Simulation summary

crystal & functional & remark & result \\
\hline
melt-quenched amorphous aluminum lanthanum hafnium oxynitride (La/(Al+La+Hf) = 0.33, Hf/(Al+La+Hf) = 0.3, N/(N+O) = 0.47) & r²SCAN+rVV10 & a learned potential made the glass & density (d) 6.412 g/cm3; elastic modulus 116 GPa; average cation coordination number 5.24; bond length averaged over all bonds 2.206 Å; E$_{form}$ -2.55 eV/atom \\
amorphous Zn42In29Mg29 oxide & r²SCAN with HSE06's shift & a learned potential made the glass & refractive index (633 nm) 2.011 \\